Formula; Space group; Functional; Density of states N(E) averaged over approximately EF ± 0.4 eV [states/eV per atom]
monoclinic ordered WSe0.5Te1.5; Pm; rev-vdW-DF2; 0.289